DFT results

Al(110) on a RbSmO$_{2}$(10$\bar{1}$4) substrate, lattice match 3 by r2SCAN+rVV10 => shortest distance across 1.81 Å, interface dipole 3.32 eV
film of Pt$_{2}$Ge on InAs(001) by r2SCAN with HSE06 band edges (remark: this method failed a lab check: a barrier's change between two contacts on one III–V crystal; this method failed a lab check: a barrier's change between two nitrides or other such compounds on Si or Ge) => electron barrier -0.367 eV, hole barrier 0.616 eV
Fm-3m Pd(100) on P63/mmc AuSn(10-11), fit 4 by r2SCAN+rVV10 => work of separation 3.30 J/m², shortest distance across 2.52 Å, contact potential 0.754 eV
HfS3 on WSeTe by HSE06 with r2SCAN's spin-orbit shift (remark: unreliable, as it has next to no gap) => computed lower sheet's gap 1.49 eV, computed upper sheet's gap 1.94 eV